Formula  Space group  System  Functional  Result
V₃TaN  No. 221  -  r²SCAN  electronic density of states near the Fermi level (within about 0.2 eV) 1.039 states/eV per atom; directionally averaged bare plasma frequency 4.795 eV; mean ρ0 × λ over crystal directions 8.079 10⁻¹⁶ Ω m²
OsOBr₂  No. 71  fixed OsOCl₂ cell  HSE06+D3(BJ)  calculated VBM–CBM gap 0.00 eV
MgPb3Sn2Se6  P3m1  +1.8% shear strain between [11-20] and [1-100]  HSE06  calculated direct gap Eg,dir 0.384 eV
niobium hemicarbide (Nb₂C)  No. 164  under biaxial strain of +0.8% in the (101̄0) plane  HSE06  lowest zone-centre optic mode frequency (negative when imaginary) 155.1 cm-1
SrCaAuBi  No. 216  -  r²SCAN+D3(BJ)  calculated VBM–CBM gap 0.54 eV
Li₂Si  No. 166  -  HSE06  E_form -0.21 eV/atom
TiSnS2Se2  P-3m1  -  rev-vdW-DF2  C44 7.85 GPa; Poisson's ratio νH in the Hill approximation 0.268
RbK₂TlBr₄  No. 10  (001) biaxial strain, ε∥ = +3.6%, ε⊥ = 0  r²SCAN  nearest-neighbor distance averaged over all atoms 3.406 Å; minimum first-shell distance around Rb 3.487 Å; longest Rb bond length in the first coordination shell 3.488 Å